We ran r2SCAN on K3CuAg2C6 (C2/m) and found that its V/N is 23 Å3/atom.